{"formula": "reaction Ru(EtCp)(dmpd)* + H* → Ru(EtCp)* + Hdmpd* on Ru(10-15)", "case": "Hdmpd: 2,4-dimethyl-1,3-pentadiene, dmpd: 2,4-dimethylpentadienyl", "xc": "rev-vdW-DF2", "remark": "this method puts whole depositions too far uphill", "ΔE of reaction with adsorbates at infinite separation [eV]": -1.85}
{"formula": "Si(100)-2×1:H, with a single H on every dimer atom", "case": "reaction Si-H* + Ru(C6H6)(chd) → Si-Ru(C6H6)(chd·H)* (Ru(C6H6)(chd) = (benzene)(1,3-cyclohexadiene)ruthenium), 1.18 nm² supercell", "xc": "HSE06-D3(BJ)//r2SCAN+rVV10", "remark": "not checked against measurements", "E(adsorbed products) − E(separated reactants) [eV]": -0.86}
{"formula": "conversion of the ring species cyclo[CH(CH2CH3)CH2CH2CH2CH2]* to cyclo[C(CH2CH3)CH2CH2CH2CH2]* with release of H* onto Al/Ni-terminated NiAl(110)", "xc": "rev-vdW-DF2", "remark": "not checked against measurements", "ΔE of reaction with adsorbates at infinite separation [eV]": 0.88}
{"formula": "OH/NH-covered β-Si3N4(0001), with 6.0 OH nm⁻² and 6.0 NH nm⁻²", "case": "reaction O-[C3H9Si]* + MoCl5 → O-MoCl4* + [C3H9Si]Cl at a full inhibitor layer of (dimethylamino)trimethylsilane (bound by SiMe3(NMe2) + H* → SiC3H9* + C2H7N; 2.0 per nm²), 1.50 nm² supercell", "xc": "optB88-vdW//r2SCAN+rVV10", "remark": "not checked against measurements; the slab has a lower form", "E(adsorbed products) − E(separated reactants) [eV]": -0.19}
{"formula": "CH3NCHC(CH2)OH* ⟶ CH3NCHC(CH2)O* + H* at the Ni-terminated (100) facet of δ-phase Ni2Si (lattice constants b < a < c)", "xc": "optB88-vdW//rev-vdW-DF2", "remark": "not checked against measurements", "ΔE of reaction with adsorbates at infinite separation [eV]": -0.26}
{"formula": "otherwise clean GaAs(001)-β2(2×4)", "case": "reaction H* + H* → H2(g) (recombinative desorption) at a threefold atom at the trench's edge and the dimer atom that it bears (Ga-H and As-H), 2.55 nm² cell", "xc": "rev-vdW-DF2//r2SCAN+rVV10", "remark": "not checked against measurements", "ΔE to the non-interacting products (reaction energy) [eV]": 0.07, "ΔE_rxn (adsorbed products, before desorption) [eV]": 0.01, "desorption energy E_des (gaseous product) [eV]": 0.06}
{"formula": "clean W(110) surface", "case": "reaction SiH(NMe2)3 → Si(NMe2)3* + H* (SiH(NMe2)3 = tris(dimethylamino)silane), 1.13 nm² supercell", "xc": "r2SCAN+rVV10", "remark": "not checked against measurements", "E(adsorbed products) − E(separated reactants) [eV]": -3.76}
{"formula": "elementary step *N(CH3)2 + *NH3 → *HN(CH3)2 + *NH2 on the Mo(110) surface", "xc": "rev-vdW-DF2", "remark": "not checked against measurements", "ΔE of reaction with adsorbates at infinite separation [eV]": -0.08}
{"formula": "transfer of the CF3C(O)CC(CF3)O ligand from adsorbed Rh(CF3C(O)CC(CF3)O) to the Rh(211) surface, giving Rh* and CF3C(O)CC(CF3)O*", "xc": "rev-vdW-DF2", "remark": "this method puts whole depositions too far uphill", "ΔE of reaction with adsorbates at infinite separation [eV]": 0.29}
{"formula": "otherwise H-covered 4H-SiC(000-1) with bilayer steps", "case": "reaction SiCl2(g) → SiCl2* (addition to dangling bonds; the Si atom bridges the two sites) at an atom of a step's edge and a top atom bonded to it (bare Si and bare C), 2.62 nm² cell", "xc": "r2SCAN+rVV10", "remark": "not checked against measurements", "product energy referenced to the separated reactants [eV]": -2.56}
{"formula": "Al(C2H5)3Cl* + TaCl4* → Al(C2H5)2Cl* + Ta(C2H5)Cl4* step on the (110) surface of Al3Ta with Al termination", "xc": "rev-vdW-DF2", "remark": "this method puts whole depositions too far uphill; the program warned about an electronic state", "ΔE of reaction with adsorbates at infinite separation [eV]": 0.25}
{"formula": "reaction Ti(cyclo[CCHCHCHCHCH])* → Ti* + cyclo[CCHCHCHCHCH]* on Si-terminated C54-TiSi2(111)", "xc": "optB88-vdW//rev-vdW-DF2", "remark": "this method puts whole depositions too far uphill", "ΔE of reaction with adsorbates at infinite separation [eV]": 0.93}